Relaxed structures from a DFT study of a free-standing (001) film of 4 cation layers cut from polar orthorhombic (Pca21) ZrO2; polar axis c, 1×2 cell, with 1 × (O²⁻ added on the positive face and O²⁻ taken off on the negative face) per 53 Å² cell

They can include metastable forms, forms that only their symmetry keeps from distorting, and reference structures, such as a clean host or a free molecule. Many lattices were held, and may come from another functional. Learned potentials proposed many of the starting structures, and made any amorphous part.

A film (32 O and 16 Zr atoms), relaxed in r2SCAN+rVV10:
48
Lattice="5.0622 0 0 0 10.5463 0 0 0 24.3" pbc="T T F"
O 1.886 1.14 7.001
O 2.151 4.292 7.092
O 4.843 9.067 7.244
O 4.764 3.367 7.757
Zr 2.932 2.634 7.926
Zr 0.793 0.067 8.168
Zr 0.792 4.837 8.398
Zr 3.725 8.146 8.499
O 4.424 6.316 8.678
O 4.168 0.957 8.783
O 2.167 9.324 9.198
O 2.338 3.864 9.58
O 2.053 6.687 9.649
O 1.783 1.367 9.693
O 4.737 9.168 9.953
O 5.039 4.301 10.346
Zr 3.318 0.256 10.549
Zr 3.383 5.44 10.687
Zr 1.178 8.067 10.955
Zr 1.171 2.849 11.103
O 4.615 1.566 11.457
O 4.657 6.838 11.472
O 2.628 9.233 11.856
O 2.738 3.983 12.123
O 2.239 1.263 12.267
O 2.286 6.53 12.352
O 0.242 8.963 12.733
O 0.403 3.559 12.992
Zr 3.786 2.335 13.294
Zr 3.831 7.641 13.276
Zr 1.448 10.361 13.593
Zr 1.653 4.981 13.772
O 4.896 0.939 14.153
O 0.16 6.371 14.176
O 2.907 9.148 14.465
O 3.296 3.869 14.697
O 2.462 1.306 14.893
O 2.827 6.561 15.06
O 0.557 9.513 15.508
O 0.902 4.195 15.664
Zr 3.89 0.02 15.919
Zr 4.473 5.53 16.065
Zr 1.783 8.064 16.128
Zr 2.511 2.984 16.371
O 0.438 6.893 17.012
O 3.839 1.63 17.062
O 3.006 9.196 17.112
O 3.332 4.474 17.299

A film (32 O and 16 Zr atoms), relaxed in r2SCAN+rVV10:
48
Lattice="5.0622 0 0 0 10.5463 0 0 0 24.3" pbc="T T F"
O 3.216 9.225 7.001
O 3.237 1.582 7.226
O 0.149 6.584 7.238
O 0.408 3.737 7.625
Zr 2.305 0.009 8.069
Zr 4.256 8.014 8.162
Zr 1.047 5.408 8.536
Zr 4.021 2.774 8.551
O 0.753 9.289 8.582
O 2.681 6.755 9.106
O 2.641 4.111 9.405
O 3.213 9.458 9.648
O 2.585 1.407 9.717
O 0.092 6.997 9.901
O 5.06 1.682 9.968
O 0.109 4.428 10.102
Zr 1.605 8.36 10.477
Zr 1.491 2.85 10.838
Zr 3.599 5.639 10.782
Zr 3.854 0.374 11.154
O 0.518 9.775 11.352
O 2.36 6.978 11.76
O 2.496 4.297 12.047
O 2.416 1.567 12.218
O 2.86 9.364 12.278
O 0.08 3.249 12.404
O 4.649 6.21 12.525
O 4.685 0.824 13.095
Zr 1.348 10.326 13.348
Zr 0.896 4.889 13.368
Zr 3.505 7.664 13.519
Zr 3.737 2.566 13.786
O 0.144 8.776 13.921
O 1.993 6.371 14.354
O 2.284 1.119 14.709
O 2.094 3.662 14.679
O 4.571 4.241 14.753
O 2.501 9.074 14.946
O 4.338 6.797 15.346
O 4.633 1.725 15.668
Zr 0.884 7.898 15.837
Zr 2.955 5.284 15.929
Zr 3.562 10.53 16.087
Zr 1.469 2.336 16.269
O 5.02 9.391 16.765
O 1.969 6.697 16.94
O 2.282 3.861 17.191
O 2.337 0.866 17.299

A film (32 O and 16 Zr atoms), relaxed in r2SCAN+rVV10:
48
Lattice="5.0622 0 0 0 10.5463 0 0 0 24.6" pbc="T T F"
O 1.749 6.249 7.024
O 4.271 8.662 7.233
O 4.83 3.57 7.409
O 3.644 0.83 7.669
Zr 2.855 7.503 8.02
Zr 0.75 5.024 8.254
Zr 5.058 10.087 8.296
Zr 3.764 2.49 8.707
O 4.215 6.201 8.783
O 1.724 8.989 8.951
O 2.229 3.87 9.207
O 0.156 1.307 9.702
O 1.835 6.53 9.728
O 4.476 9.267 10.043
O 4.806 3.985 10.068
O 2.753 1.595 10.492
Zr 3.358 5.44 10.634
Zr 1.071 8.145 10.859
Zr 1.139 2.785 11.043
Zr 3.918 0.25 11.382
O 4.608 6.846 11.442
O 2.451 4.125 11.897
O 2.478 9.307 11.932
O 0.391 1.248 12.337
O 2.161 6.666 12.263
O 0.101 3.789 12.703
O 0.074 9.153 12.668
O 3.006 1.067 13.158
Zr 3.696 7.664 13.218
Zr 1.413 5.128 13.557
Zr 1.481 10.314 13.741
Zr 4.256 2.474 13.965
O 4.862 6.319 14.108
O 2.808 3.928 14.532
O 3.138 9.193 14.557
O 0.718 1.383 14.872
O 2.396 6.607 14.897
O 0.323 4.043 15.392
O 0.828 9.47 15.649
O 3.4 1.712 15.817
Zr 3.85 5.423 15.892
Zr 1.803 2.889 16.346
Zr 2.557 8.373 16.304
Zr 4.76 0.411 16.58
O 3.969 7.084 16.931
O 2.783 4.344 17.19
O 3.344 9.798 17.367
O 0.803 1.665 17.576
